Simulation summary

formula & system & theory & ground-state Bader charge of Cu [e] & final-state partial charge on Cu from Bader analysis, including the charge of the core hole [e] & highest minus lowest initial-state Cu 2p3/2 core-level shift (CLS) among like atoms [eV] \\
\hline
clean Cu(111) & surface Cu atom (bonded to 9 Cu, and to Hf of the adsorbate; 0.1 Å below the adsorbate-free surface's top heavy atom; one of 2 alike) beside intact adsorbed Hf(OMe)4, coverage 1.14 per nm² & r²SCAN on r²SCAN+rVV10 geometries & -0.10 & 0.36 & 0.30 \\